DFT results

Formula  Symmetry  Case  Method  Remark  Result
Si-terminated bare CoSi2(111) surface (outermost trilayer Si-Co-Si)  -  C atom (bonded to H, N and C; one of 2 alike) of intact adsorbed pyridine, coverage 0.91 per nm²  r2SCAN on r2SCAN+rVV10 geometries  -  Bader charge of C (ground state) 0.46 e; Bader charge of C (with the core hole, counting its charge) -0.76 e; adsorbate's gain of Bader electrons with the core hole (which overstates the charge transfer) 0.93
tetragonal Ag4Lu  I4/m, tetragonal  r2SCAN structure  r2SCAN + spin-orbit coupling  -  ballistic conductance per area (across the (001) plane) 0.469 ×10¹⁵ S/m²; ballistic conductance per area (across the (100) plane) 0.442 ×10¹⁵ S/m²; ballistic conductance per area (across the (110) plane) 0.461 ×10¹⁵ S/m²; ballistic conductance per area (across the (101) plane) 0.493 ×10¹⁵ S/m²; ballistic conductance per area (across the (111) plane) 0.503 ×10¹⁵ S/m²
hexagonal aluminium nitride (AlN)  P63mc, hexagonal  brittle cleavage along a (10-10) sheet of Ga solutes occupying Al lattice sites, wurtzite structure, 1.62 Ga per nm² or 1 per 4 primitive cells of the plane, neutral cell, cut between atomic planes 1.79 Å apart, with Al and N outermost on both sides  r²SCAN  on a k-mesh that may miss the band edges  calculated band gap (rigidly separated, far apart) 1.65 eV
amorphous Si3N4 with 4.3×10¹⁴ cm⁻² NH2 and 4.3×10¹⁴ cm⁻² NH  -  reaction [C4H11N]* + HfCl4 → [C4H11N]·HfCl4 at a full inhibitor layer of butylamine (bound by BuNH2 → C4H11N*; 1.7 per nm²), less one molecule per cell,, 1.16 nm² cell  optB88-vdW//r2SCAN+rVV10  not checked against measurements; its edge-sharing tetrahedra may be unusually reactive; one patch of a glass that a learned potential made; the reference layer relaxed to a lower form; the slab has a lower form  transition-state energy (relative to the separated reactants) -0.43 eV; activation barrier (from the adsorbed state) 2.26 eV; reaction energy (from the separated reactants to the adsorbed products) -0.60 eV; reaction energy (from the separated reactants to the separated products) 0.73 eV
SiO2 on Si0.5Ge0.5(001) biaxially strained to the Si lattice constant  -  Si atom (bonded to 1 H at 1.48 Å, 2 Si at 2.37 to 2.40 Å and 1 Ge at 2.39 Å; 0.8 Å into the Si0.5Ge0.5 from the interface) in a stack  HSE06 ΔSCF  atoms' shifts narrowly missed their lab check; one small model of the interface; the alloy is an ordered stand-in; the frozen core made Si's shifts 12% too large in test molecules  core-level Si 2p binding-energy shift (relative to the mean line inside the Si0.5Ge0.5) 0.12 eV
Ti(HBr)(NH2)Br* fragmentation step giving Ti(NH2)Br* + HBr* on a TiN(100) slab with an N/Ti mixed termination  -  -  harmonic transition-state theory on r2SCAN+rVV10//rev-vdW-DF2  the same calculation in rev-vdW-DF2 missed its lab check on barriers; freeing the products takes more than this barrier; a reactant or product has no intact minimum  log10 of the forward rate constant in s⁻¹ (200 °C) 11.6; log10 of the forward rate constant in s⁻¹ (300 °C) 11.8; log10 of the forward rate constant in s⁻¹ (400 °C) 12.0
SiICH2CHCH2* -> SiCH2CHCH2* + I* on RhSi(011) with the MnP structure, Si-terminated, in the b < a < c setting  -  -  rev-vdW-DF2  -  Si-I distance in the transition state (breaking bond) 3.61 Å; magnitude of the transition state's imaginary frequency (rigid slab) 73 cm-1; net Bader charge on the adsorbate in the transition state -0.81 e; zero-point correction to the forward barrier -0.02 eV
amorphous In-Ga-O with In:Ga = 2:1  -  In atom (bonded to 6 O; 3.72 Å from the defect) at an O vacancy holding two H (charge 0; as two H on metals; the missing O was bonded to 3 In and 1 Ga; nearest metals Ga at 1.9 Å, In at 2.2 Å, In at 2.3 Å, In at 2.5 Å and In at 3.4 Å)  r²SCAN  such values missed their lab check, which had only other elements; a learned potential made the glass  quadrupole coupling C_Q of ¹¹⁵In 95 MHz; field-gradient asymmetry η 0.34
amorphous In-Zn-O with In:Zn = 5:1  -  In atom (bonded to 4 O; to 5 O without the defect; 3.55 Å from the defect) at interstitial H (charge -1; as a hydroxyl; nearest metals Zn at 2.4 Å, Zn at 2.5 Å, In at 2.7 Å, In at 2.7 Å and In at 3.5 Å)  r²SCAN  such values missed their lab check, which had only other elements; a learned potential made the glass; it may ionize in a larger cell; metals trap two of the electrons, and in HSE06 such forms are almost never as stable as charge +1; includes a lasting rearrangement of the glass  quadrupole coupling C_Q of ¹¹⁵In -311 MHz; field-gradient asymmetry η 0.34
the gas-phase dissociative electron attachment e⁻ + TiCl3(OEt) → TiCl2(OEt)⁻ + Cl  -  -  r2SCAN-D4//ωB97X-D3(BJ)  not checked against measurements  thermochemical threshold energy at 0 K 3.17 eV
otherwise clean Si(001)-(2×1) surface  -  reaction SiH2Cl* → SiHCl* + H* (decomposition of an adsorbed fragment; the group's H moves to a surface Si atom that is three or more bonds from its site, and its Si atom bonds to a surface Si atom that is two bonds from its site) at the two atoms of one dimer (Ge-SiH2Cl and Ge-Cl), 2.36 nm² cell  transition-state theory on RPBE//r2SCAN+rVV10  r2SCAN+rVV10 missed its lab check on barriers; a lower path may exist; other bonds change too  log10 of the rate constant of crossing the barrier in s⁻¹ (400 °C) 0.1; log10 of the rate constant of crossing the barrier in s⁻¹ (600 °C) 2.9; log10 of the rate constant of crossing the barrier in s⁻¹ (800 °C) 4.7; log10 of the rate constant of crossing the barrier in s⁻¹ (1000 °C) 5.9
a free-standing (100) film of 2 cation layers cut from non-polar orthorhombic (Pbcn) Hf0.5Zr0.5O2  -  indexed on a 4.9 × 5.7 × 5.2 Å cell, Hf and Zr in alternate planes, bare  LDA on r2SCAN+rVV10 geometries  not checked against measurements  energy of the crystal that it was cut from relative to the bulk monoclinic (P21/c) phase 194.4 meV per cation